When a bismuth dopant on an iridium site in A15 Cr₃Ir (substitution level 1/8) is calculated with r²SCAN, the density of states within about 0.4 eV of the Fermi energy is 1.208 states/eV per atom.
When an indium dopant on an iridium site in IrSn₂ [Fm3̄m, cubic] (substitution level 1/8) is calculated with MN15-L, the density of states within about 0.4 eV of the Fermi energy is 0.338 states/eV per atom.
When VO2 [C2/m] is calculated with LDA, the density of states within about 0.4 eV of the Fermi energy is 0.530 states/eV per atom, the spin polarisation in the vicinity of the Fermi level is 73.17 % and the max. atomic spin moment m_s is 1.458 μB.
We ran r²SCAN+rVV10+SOC on A15 Nb₃Si [Pm3̄n, cubic] and found that its density of states within about 0.4 eV of the Fermi energy is 1.020 states/eV per atom.
We ran PBEsol on a zinc dopant on a gold site in AuCu₂GaSc₄ [R3̄m, rhombohedral] (substitution level 1/4) and found that its density of states within about 0.4 eV of the Fermi energy is 0.785 states/eV per atom.
When Co₃Ir₂Ru₂ [Cm, monoclinic] is calculated with PBEsol, the density of states within about 0.4 eV of the Fermi energy is 1.212 states/eV per atom, the spin polarisation in the vicinity of the Fermi level is -19.00 % and the max. atomic spin moment m_s is 1.690 μB.
We ran HSE06 on a neutral palladium vacancy defect in ordered Mg₀.₅Zn₀.₅Pd [I4/mmm, tetragonal] (32-atom simulation cell) and found that its density of states within about 0.4 eV of the Fermi energy is 0.229 states/eV per atom.
When a neutral calcium-on-gold antisite in AuCa₂Pd₃ [R3̄m, rhombohedral] (24-atom simulation cell) is calculated with rMS-RPBEl, the density of states within about 0.4 eV of the Fermi energy is 0.412 states/eV per atom.
When a neutral Y interstitial in YCoBN [P4/nmm] (32-atom cell) is calculated with MVS, the density of states within about 0.4 eV of the Fermi energy is 0.329 states/eV per atom.
We ran BEEF-vdW on ordered LaZn₂Ga₀.₅Al₁.₅ [P4̄m2, tetragonal] and found that its density of states within about 0.4 eV of the Fermi energy is 0.327 states/eV per atom.
When ordered Hf₀.₅Zr₁.₅C [P3̄m1, trigonal] is calculated with r²SCAN (remark: doubtful: the average over energy may be far from the value at the Fermi level itself, and can even change the other way), the density of states within about 0.4 eV of the Fermi energy is 0.708 states/eV per atom.
When Ni substituting for Pd in TiPt9Pd2 [P4/mmm] (1 in 4) is calculated with r²SCAN+rVV10, the density of states within about 0.4 eV of the Fermi energy is 1.030 states/eV per atom, the spin polarisation in the vicinity of the Fermi level is -9.73 %, the net spin magnetisation per cell is 1.805 μB and the max. atomic spin moment m_s is 1.035 μB.
We ran v2-sregTM on SnTa₃ [Pm3̄n, cubic] and found that its density of states within about 0.4 eV of the Fermi energy is 0.979 states/eV per atom.
When a neutral Zn vacancy (next to 2 Pd and 10 Zn) in PdZn5 [P-62m] (36-atom cell) is calculated with HSE06, the density of states within about 0.4 eV of the Fermi energy is 0.234 states/eV per atom.
When a manganese dopant on a tantalum site (site 1 of 2) in C₂TaTi [R3̄m, rhombohedral] (25% Mn-doped) is calculated with PBEsol, the density of states within about 0.4 eV of the Fermi energy is 0.287 states/eV per atom, the spin polarisation in the vicinity of the Fermi level is -10.52 %, the net spin magnetisation per cell is 2.086 μB and the max. atomic spin moment m_s is 1.994 μB.
When dihafnium nitride (Hf₂N) [P3̄m1, trigonal] is calculated with PBEsol, the density of states within about 0.4 eV of the Fermi energy is 0.675 states/eV per atom, the Hill shear modulus is 90.52 GPa, the Young's modulus (Voigt–Reuss–Hill average) is 233.3 GPa, the elastic tensor component C11 is 360.1 GPa, the elastic tensor component C12 is 76.41 GPa and the elastic tensor component C13 is 105.6 GPa.
We ran PBEsol on F₆HgLiRb [P312, trigonal] and found that its density of states within about 0.4 eV of the Fermi energy is 0.608 states/eV per atom.
When a neutral N interstitial in Mg3Ir2PtIn3 [P-62m] (27-atom cell) is calculated with vdW-DF-cx, the density of states within about 0.4 eV of the Fermi energy is 0.421 states/eV per atom.
We ran optPBE-vdW on Co₆GaTa [P4/mmm, tetragonal] and found that its density of states within about 0.4 eV of the Fermi energy is 1.319 states/eV per atom, its spin polarisation in the vicinity of the Fermi level is -44.86 % and its max. atomic spin moment m_s is 1.378 μB.
When PdRh₅Se₈ [I4̄m2, tetragonal] is calculated with r²SCAN+SOC, the density of states within about 0.4 eV of the Fermi energy is 0.517 states/eV per atom.
We ran r²SCAN+SOC on FeLa₂O₆Zn [R3̄, rhombohedral] and found that its density of states within about 0.4 eV of the Fermi energy is 0.151 states/eV per atom, its max. atomic spin moment m_s is 3.517 μB and its magnitude of the largest atomic orbital magnetic moment is 0.008 μB.
We ran OFR2 on O₄VW [I4₁md, tetragonal] and found that its density of states within about 0.4 eV of the Fermi energy is 0.367 states/eV per atom.
We ran PBEsol on a nickel dopant on a platinum site in AuPt₂Y₃Zn₃ [P31m, trigonal] (substitution level 1/6) and found that its density of states within about 0.4 eV of the Fermi energy is 0.647 states/eV per atom.
When SrCaPt2Al6 [Amm2] is calculated with OFR2, the density of states within about 0.4 eV of the Fermi energy is 0.441 states/eV per atom and the mixing energy relative to SrPtAl₃ and CaPtAl₃ in the I4mm structure is 2.653 meV/atom.
When As₃InIr₄La₂ [P4̄m2, tetragonal] is calculated with r²SCAN+SOC, the density of states within about 0.4 eV of the Fermi energy is 0.463 states/eV per atom.
We ran PBEsol on Au₅Cr₃ [Cmmm, orthorhombic] (remark: not the ground state; doubtful: it relaxed to a cell whose proportions differ from the given one's by over 8%) and found that its density of states within about 0.4 eV of the Fermi energy is 0.835 states/eV per atom, its spin polarisation in the vicinity of the Fermi level is 42.71 %, its Hill shear modulus is 34.62 GPa, its Young's modulus (Voigt–Reuss–Hill average) is 95.84 GPa, its highest Gamma-point phonon wavenumber of the calculated cell is 236.0 cm-1 and its max. atomic spin moment m_s is 3.682 μB.
When BCSc₂Ta [C2, monoclinic] is calculated with r²SCAN+D3(BJ)-ATM, the density of states within about 0.4 eV of the Fermi energy is 0.488 states/eV per atom and the mixing energy relative to Sc₂TaC₂ and Sc₂TaB₂ in the C2/c structure is -7.269 meV/atom.
We ran HSE06 on a zinc dopant on a nickel site in BiF₆Ni [R3̄, rhombohedral] (substitution level 1/4) and found that its density of states within about 0.4 eV of the Fermi energy is 0.041 states/eV per atom.
We ran r²SCAN on Sn substituting for In in Hf2Nb2In [I4/mmm] (1 in 5) and found that its density of states within about 0.4 eV of the Fermi energy is 0.829 states/eV per atom.
We ran BEEF-vdW on Ag₈In₃ [C2/m, monoclinic] and found that its density of states within about 0.4 eV of the Fermi energy is 0.278 states/eV per atom.
When CaPd3Au [Imma] is calculated with PBEsol, the density of states within about 0.4 eV of the Fermi energy is 0.572 states/eV per atom.
When a tin dopant on a germanium site (9-fold site) in Ge₆Y₅ [Cmmm, orthorhombic] (substitution level 1/18) is calculated with LDA, the density of states within about 0.4 eV of the Fermi energy is 0.467 states/eV per atom.